First-principles data

Crystal, Space group, System, Functional, Remark, Result
NaCd₄P₃, "R-3m, no. 166", "Pᵢ migration, path: the easiest", HSE06 on a learned potential's paths, -, diffusion energy barrier 0.94 eV
ZrO2, -, "Ga migration by the vacancy mechanism, monoclinic, on Zr's site, paired with a vacancy of Zr, charge -5", RPA+ on r²SCAN's orbitals, "The guest and the vacancy have formal charges of one sign, so they may repel, and be kept together only by the definition; this method missed its lab check", migration energy along the [0 1 0] direction 2.55 eV
BAs, -, "Mn migration by the interstitial mechanism, zinc-blende, charge +1, unpaired electrons: 4", RPA+ on r²SCAN's orbitals, this method missed its lab check, migration barrier in all three dimensions 1.57 eV
Sr₂CoSbO₆, "C2/m, no. 12", "V_{Sr} migration, ion charge: 2, path: the easiest", r²SCAN+U on a learned potential's paths, -, diffusion energy barrier 2.91 eV
LiTaO₃, -, "V_{O} migration, rhombohedral, doubly positive", HSE06, not checked against measurements, migration energy for a single jump over the third-shortest distance (2.83 Å) 0.97 eV
chalcopyrite AgInS₂, -, "Agᵢ migration, ion charge: 1, path: the easiest", HSE06 on a learned potential's paths, -, diffusion energy barrier 0.13 eV
BiSbS₃, "Pnma, no. 62", "V_{Bi} migration, ion charge: 3, path: the easiest", r²SCAN+rVV10 on a learned potential's paths, -, diffusion energy barrier 1.39 eV
GeO₂, "P3₁21, no. 152", "Heᵢ migration, α-quartz, net charge 0", HSE06, -, migration energy along [0 0 1] 0.15 eV
ordered Si₀.₅Ge₀.₅, -, "Bᵢ migration, ordered zinc-blende, singly positive", RPA+ on r²SCAN's orbitals, -, migration barrier in all three dimensions 0.59 eV
SiO₂, -, "Pᵢ migration, α-quartz, singly negative", CCSD(T) embedded in RPA+, this method missed its lab check, migration energy along the [0 0 1] direction 1.36 eV
Ga₂O₃, "C2/m, no. 12", "Cuᵢ migration, β-phase, doubly positive, unpaired electrons: 1", HSE06, -, migration energy along [0 1 0] 0.29 eV
SrTiO₃, "I4/mcm, no. 140", "Alᵢ migration, tetragonal, triply positive", HSE06, -, energy barrier for three-dimensional migration 0.42 eV
WS₂, "P6₃/mmc, no. 194", "Ruᵢ migration, bulk 2H, net charge 0, unpaired electrons: 2", r2SCAN, -, migration energy barrier E_m parallel to the (0 0 1) plane 0.87 eV
CdZn7Se8, F-43m, "Zn migration by the vacancy mechanism, charge: 2, path: the easiest", HSE06 on a learned potential's paths, -, diffusion energy barrier 1.21 eV
SrCrO₄, "P2₁/c, no. 14", "V_{Sr} migration, ion charge: 2, path: the easiest", r²SCAN on a learned potential's paths, -, diffusion energy barrier 1.89 eV
WSe₂, "P6₃/mmc, no. 194", "Kᵢ migration, bulk 2H, singly positive", HSE06, "r2SCAN's barrier changed by -0.31 eV from the smaller supercell to the larger, so it may not be converged in the cell's size", migration energy barrier E_m parallel to the (0 0 1) plane 1.44 eV